Calculated properties

Formula  Symmetry  Theory  Calculated band gap of the free-standing monolayer [eV]
cesium thorium arsenide (Cs2Th2As3)  R-3m, No. 166  rev-vdW-DF2  0.00
tin hydride (Sn7H)  P-3m1, No. 164  r2SCAN+rVV10  0.00
Li2HfCl6 (lithium hafnium chloride)  R-3, No. 148  r2SCAN+D3  4.77
barium tin arsenide (BaSn2As2)  R-3m, No. 166  rev-vdW-DF2  0.74
MgSiSeS2  Cmc21, No. 36  rev-vdW-DF2  2.35